First-principles data

At the DFT-r2SCAN level, Sb substituting for Mo in TiV2MoN4 in P3m1 (1 in 4) shows a substitution energy of 5.79 eV.
At the DFT-r2SCAN level, the point defect Au_i^{0} in hexagonal Au2Zn3Sn2 in P63/mmc (vs. pure elements, 42 atoms/cell) (remark: doubtful: a label or description may not fit the structure that was computed) shows a defect formation energy of 0.80 eV.
According to DFT-PBEsol, a (001) thin film of NiCu (thickness ≈ 8 Å, indexed as {10-11} in the underlying hexagonal cell, Co substituted for the outermost Cu) (remark: doubtful: the cells may differ in a second way, such as a distortion that only some of them made, so their differences needn't come from the stated change) has a work function of 4.96 eV.
According to DFT-r2SCAN, a neutral Si vacancy in Ca3Ni4Si4 in I-43m (33-atom cell) has a density of states within about 0.4 eV of the Fermi level of 0.475 states/eV per atom.